Simulation summary

Q: What does DFT (r2SCAN) give for LaCo4Ga (space group P-6m2)?
A: The states at the Fermi level is 0.90 per eV per atom.

Task: estimate the DFT (r2SCAN) result for CrMnSi$_{2}$ (space group P2$_{1}$).
Answer: states at the Fermi level 0.20 per eV per atom